First-principles data

Formula  Symmetry  Theory  Result
rhombohedral Ag6VF12  R-3, no. 148  r²SCAN  percent a-axis strain at 1% volumetric strain 0.28; relative change in cell parameter c (%) for a relative volume change of 1% 0.44
orthorhombic calcium scandium oxide  Pnma, no. 62  r²SCAN  frequency of the strongest Raman-active phonon 545 cm-1; percent of the area under the Raman spectrum due to the strongest band 13; Raman efficiency (strongest line) 42 ×10⁻⁹ per cm per sr; total Raman scattering efficiency 320 ×10⁻⁹ per cm per sr; orientationally averaged clamped-ion permittivity 4.21